Calculations on the reactant complex of the gas-phase oxygen transfer CuCl + N2O → CuOCl + N2 (S = 0) with ωB97X-D3(BJ) yield an entropy at 298 K and 1 bar relative to the separated reactants of -138.7 J/(mol K), a Cu-N distance (additional bond between the two reactants) of 1.88 Å, a Cu-N Mayer bond order (additional bond between the two reactants) of 0.34 and a total Hirshfeld charge on the first reactant's atoms of -0.11 e.

Calculations on gaseous TaF5(OH2) (name: aquapentafluorotantalum) with ωB97M-V//ωB97X-D3(BJ) (remark: not checked against measurements; probably too low, as the hole spreads too widely) yield a vertical ionization energy of 14.11 eV.

With ωB97M-V/SMD//B3LYP-D4, we obtain for the reaction of H$_{3}$PO$_{4}$ with Ge(OH)$_{3}$–OGeH$_{3}$ (model compound for GeO$_{2}$) that cleaves the Ge–O linkage in aqueous solution (3 added explicit waters, c(etchant) = 1 mol/L, along the associative path) (remark: this method missed its lab check) an electronic energy of the reactant complex relative to the separated reactants of -54.0 kJ/mol, an electronic energy of the first transition state relative to the separated reactants (Ge-O forms) of -45.5 kJ/mol, an electronic energy of the first intermediate relative to the separated reactants (adduct) of -51.4 kJ/mol, an electronic energy of the second transition state relative to the separated reactants (H transfer) of -43.3 kJ/mol, an electronic energy of the second intermediate relative to the separated reactants (adduct) of -53.9 kJ/mol and an electronic energy of the third transition state relative to the separated reactants (Ge-O breaks) of -47.4 kJ/mol.

Calculations on an isolated pair of neutral Tc and In atoms (lowest electronic state found, relative to the separate atoms) with scalar-relativistic r²SCAN (remark: not checked against measurements; r2SCAN's free Tc atom has a configuration that isn't the lowest in CCSD(T)) yield an interaction energy (1.1 Å apart) of 150.3 eV, an interaction energy (1.2 Å apart) of 99.49 eV, an interaction energy (1.3 Å apart) of 66.11 eV, an interaction energy (1.4 Å apart) of 44.11 eV, an interaction energy (1.5 Å apart) of 29.11 eV and an interaction energy (1.6 Å apart) of 18.91 eV.

Calculations on a surface Ru atom (bonded to 9 Ru, and to Xe of the adsorbate; 1.2 Å below the adsorbate-free surface's top heavy atom) beside reacted XeF2 (split into Xe (on Ru) and 2 × F (on Ru)) on Ru(0001)-(2×2) with 0.25 ML of O in hcp sites (θ = 0.99 nm⁻²) with r²SCAN on r²SCAN+rVV10 geometries (remark: other products may be lower) yield a Bader charge of Ru (ground state) of 0.02 e and a Bader charge of Ru (with the core hole, counting its charge) of -0.26 e.

Calculations on YPdZn [No. 62] (r²SCAN geometry, b < a < c setting) with LAK + Boltzmann transport with a constant mean free path (remark: the same calculation in r2SCAN missed its lab check; so anisotropic that a polycrystal's value can lie far from the mean) yield an ordinary weak-field Hall coefficient at 295 K (negative if electron-like) (field along a) of 2.10 ×10⁻¹⁰ m³/C, an ordinary weak-field Hall coefficient at 295 K (negative if electron-like) (field along b) of 1.80 ×10⁻¹⁰ m³/C, an ordinary weak-field Hall coefficient at 295 K (negative if electron-like) (field along c) of 2.71 ×10⁻¹⁰ m³/C and an ordinary weak-field Hall coefficient at 295 K (negative if electron-like) (averaged over directions) of 2.21 ×10⁻¹⁰ m³/C.

With r²SCAN-D4//ωB97X-D3(BJ), we obtain for gas-phase dissociative attachment (e + SiH$_{2}$(NH$_{2}$) → NH$_{2}$ + SiH$_{2}$⁻) (remark: not checked against measurements) a thermochemical threshold energy at 0 K of 2.26 eV.

Calculations on the reaction Ta(SH)$_{3}$(g) + e⁻ → Ta(SH)$_{2}$(g) + SH⁺(g) + 2e⁻ with CCSD(T)//ωB97X-D3(BJ) (remark: not checked against measurements; a ground state's spin is unsure; the neutral has a lower form) yield a thermochemical threshold energy at 0 K of 14.22 eV.

Calculations on LaPt [Cmcm] with r²SCAN + Boltzmann transport (remark: this method missed its lab check) yield a phonon-limited resistivity at 295 K (along a) of 19.5 μΩ cm, a phonon-limited resistivity at 295 K (along b) of 25.4 μΩ cm, a phonon-limited resistivity at 295 K (along c) of 14.0 μΩ cm and a phonon-limited resistivity at 295 K (averaged over directions) of 18.5 μΩ cm.

Calculations on F substituting for Al in an off-center position in Ni$_{2}$Al$_{3}$ [No. 164] (Al(2d) site) with RPBE + defect scattering theory (remark: not checked against measurements) yield a residual resistivity in the dilute limit (averaged over directions) of 26.5 μΩ cm per at.%.

Calculations on the Va$_{\mathrm{Y}}$ defect in cubic yttrium oxide [No. 206] (charge +1, spin 1, on the Y site with 6 O at a mean 2.28 Å, about C1 symmetry, nucleus: Y with 6 O at 2.21 to 2.33 Å, 2.28 Å from the atom with the most spin) with r²SCAN on HSE06 geometries (remark: the state is in doubt; the isotropic part lacks core polarization) yield an isotropic ⁸⁹Y hyperfine coupling a of 3.44 MHz and an axial ⁸⁹Y hyperfine coupling b (A∥ = a + 2b) of 0.13 MHz.

Calculations on the gas-phase dissociative ionization e⁻ + GaOF → GaO + F⁺ + 2 e⁻ with r²SCAN-D4//ωB97X-D3(BJ) (remark: not checked against measurements) yield a thermochemical threshold energy at 0 K of 22.15 eV.